formula, theory, distance to the nearest Ta atom (at the easiest hop's saddle) [Å], height above the clean surface's outermost atom (at the easiest hop's saddle) [Å], Bader charge (at the easiest hop's saddle) [e], magnitude of its Hirshfeld spin moment (at the easiest hop's saddle) [μB]
a single Ni adatom on Ta(110) under 3% of biaxial tension, r2SCAN+rVV10, 2.37, 1.78, -0.64, 0.00